Computed values

1. HgI2 in Cmce: r2SCAN+D4 density 5.93 g/cm³, energy above competing phases 11 meV/atom [experiment: HgI2 (α (red, tetragonal), P42/nmc): density 6.3 g/cm³]
2. Cs₂Pt in Pnma, No. 62: DFT (PBE) density 6.07 g/cm³, energy above competing phases 8 meV/atom, cohesive energy 2.36 eV/atom